At the SevenNet-0 (machine-learned potential) level, Gd2Au2GaSb (gadolinium gold gallium antimonide) (P-6m2, No. 187) shows a ΔHf of -0.84 eV atom⁻¹.
At the LDA level, NiCdO4 (nickel cadmium oxide) (Amm2, No. 38) shows a magnetic moment of 0.00 Bohr magnetons per atom.
At the PET-OMat-S+D3(BJ) (machine-learned potential) level, a freestanding sheet of Ga3Se2S (+3% biaxial strain in its plane) shows an elastic strain energy of 14.95 meV/atom and an average in-plane stress (tensile positive) of 2.471 N/m.
According to MS2, TiO2 (titanium oxide) (Pnma, No. 62) (remark: doubtful: it includes the strain energy of another functional's geometry) has a ΔE (vs. C2/m phase) of 63.43 meV/atom.